First-principles data

Ta on Zr's site next to interstitial H in monoclinic ZrO2 in P21/c (charge +1, spin 1/2, about C1 symmetry, nucleus: Zr with 7 O at 2.05 to 2.25 Å, 3.4 Å from the atom with the most spin) was studied in DD-PBE0 on HSE06 geometries (remark: this charge is never the stable one), where its net spin within the atom's Voronoi cell equals 0.017 electrons.